First-principles data

compound & system & theory & remark & result \\
\hline
a-SiO$_{2}$ with a surface OH coverage of 4.1 per nm² & reaction O-H* + HfCpCl3 → O-Hf(C5H5)Cl2* + HCl (HfCpCl3 = trichloro(cyclopentadienyl)hafnium) at a full inhibitor layer of acetic acid (bound by AcOH + OH* → C2H3O2* + H2O; 3.4 per nm²), 1.45 nm² periodic slab, gas held at 10 Pa & transition-state theory on rev-vdW-DF2//r2SCAN+rVV10 & not checked against measurements; an unconfirmed saddle; one patch of a glass that a learned potential made; the slab has a lower form; with estimated vibrations & log10 of the surface reaction rate constant relative to the adsorbed state, k in s⁻¹, T = 250 °C -1.8 \\
amorphous Si$_{3}$N$_{4}$ surface with 4.3 NH$_{2}$ nm⁻² and 4.3 NH nm⁻² & reaction N-H* + Ru(EtCp)(dmpd) → N-Ru(dmpd)* + EtCpH (Ru(EtCp)(dmpd) = (2,4-dimethylpentadienyl)(ethylcyclopentadienyl)ruthenium) at a full inhibitor layer of acetic acid (bound by AcOH + NH2* → C2H3O2* + NH3; 4.3 per nm²), 1.16 nm² periodic slab, gas held at 10 Pa & transition-state theory on optB88-vdW//r2SCAN+rVV10 & not checked against measurements; a spectator ligand has slipped on or left its metal; its edge-sharing tetrahedra may be unusually reactive; one patch of a glass that a learned potential made; the slab has a lower form; with estimated vibrations & log10 of the surface reaction rate constant relative to the adsorbed state, k in s⁻¹, T = 250 °C -19.0 \\
bare W(110) & reaction HfCp(OMe)3 → Hf(C5H5)(OMe)2* + OMe* (HfCp(OMe)3 = (cyclopentadienyl)trimethoxohafnium) at a full inhibitor layer of acetic acid (bound by AcOH → C2H3O2* + ½ H2; 7.4 per nm²), 1.48 nm² cell, gas at 10 Pa & transition-state theory on rev-vdW-DF2//r2SCAN+rVV10 & not checked against measurements; from a constrained structure, not a true saddle; with estimated vibrations & log10 of the surface reaction rate constant relative to the adsorbed state, k in s⁻¹, T = 250 °C -61.0 \\
a-Al$_{2}$O$_{3}$ with a surface OH coverage of 7.2 per nm² & reaction Mo(PhEt)2 → Mo(PhEt)* + PhEt (Mo(PhEt)2 = bis(ethylbenzene)molybdenum), 2.22 nm² periodic slab, gas held at 10 Pa & transition-state theory on rev-vdW-DF2//r2SCAN+rVV10 & this method missed its lab check on sticking probabilities; a lower path may exist; one patch of a glass that a learned potential made; other bonds change too; the saddle may be that of another motion; the slab has a lower form; with estimated vibrations & log10 of the surface reaction rate constant relative to the adsorbed state, k in s⁻¹, T = 250 °C -9.2 \\
a-HfO$_{2}$ with a surface OH coverage of 6.7 per nm² & reaction O-H* + MoO2Cl2 → O-MoO2Cl* + HCl at a full inhibitor layer of butylphosphonic acid (bound by BuPO3H2 + OH* → PC4H10O3* + H2O; 3.3 per nm²), 1.19 nm² periodic slab, gas held at 10 Pa & transition-state theory on rev-vdW-DF2//r2SCAN+rVV10 & not checked against measurements; one patch of a glass that a learned potential made; with estimated vibrations & log10 of the surface reaction rate constant relative to the adsorbed state, k in s⁻¹, T = 400 °C 6.7 \\
a-Ta$_{2}$O$_{5}$ with a surface OH coverage of 4.7 per nm² & reaction O-[C5H13O2Si]* + MoO2Cl2 → O-MoOCl2(O[C5H13O2Si])* at a full inhibitor layer of trimethoxy(propyl)silane (bound by Si(nPr)(OMe)3 + H* → SiC5H13O2* + CH4O; 1.6 per nm²), 1.27 nm² periodic slab, gas held at 10 Pa & transition-state theory on rev-vdW-DF2//r2SCAN+rVV10 & not checked against measurements; one patch of a glass that a learned potential made; the slab has a lower form; with estimated vibrations & log10 of the surface reaction rate constant relative to the adsorbed state, k in s⁻¹, T = 400 °C 2.5 \\
bare ruthenium(0001) & reaction [C4H9S]* + Ru(dmpd)2 → dmpd* + [C4H9S]Ru(dmpd) (Ru(dmpd)2 = bis(2,4-dimethylpentadienyl)ruthenium) at a full inhibitor layer of butanethiol (bound by BuSH → C4H9S* + ½ H2; 5.7 per nm²), less one molecule per cell,, 1.57 nm² periodic slab, gas held at 10 Pa & transition-state theory on optB88-vdW//r2SCAN+rVV10 & not checked against measurements; from a constrained structure, not a true saddle; with estimated vibrations & log10 of the surface reaction rate constant relative to the adsorbed state, k in s⁻¹, T = 250 °C -46.0 \\